First-principles data

MgHg2S2Se [P3m1]
functional: DFT-PBE
density: 5.866 g/cm³
mean distance to the nearest neighbour: 2.564 Å
lattice constant a: 4.240 Å
lattice constant c: 20.68 Å
mean distance from the Hg site to its 4 nearest neighbours: 2.615 Å

La2Pt3Pd3 [P-4m2]
functional: PET-OMAD-S (machine-learned potential)
bulk modulus: 139 GPa

PbSiGe2 [Pmm2], using the SnSiGe2 cell parameters
functional: DFT-PBEsol
remark: doubtful
density of states within about 0.2 eV of the Fermi level: 0.066 states/eV per atom

Sn3ZnO4, sheet, ε_biax = +1.5% in plane
functional: DFT-PBE
remark: doubtful
ionization potential: 4.99 eV